{"formula": "zinc blende GaAs", "sg": "F4̄3m, no. 216", "case": "oxygen-on-arsenic substitution (O_As), C3v-symmetric defect, net charge +1", "xc": "DFT-r2SCAN", "mean distance from O to 3 Ga neighbours (for the defect's O, 64-site cell, one k-point) [Å]": 2.024, "net spin moment [μB]": 0}